Q: What does HSE06+D3 give for C₁₀H₈Br₂F₂Sb₂Pt (P-1, no. 2) (+1% biaxial strain parallel to (100))?
A: The V/N is 14.3 Å^3/atom.